Computed values

Within HSE06 on r2SCAN geometries, a Ga atom (bonded to 4 O at 1.80 to 1.90 Å) in a-Ga-Zn-O (cation ratio Ga:Zn = 1:1) (non-defective cell, melt-quench realization 5) (remark: such values missed their lab check; a learned potential made the glass) is found to have a quadrupole coupling C_Q of ⁷¹Ga of 16.3 MHz.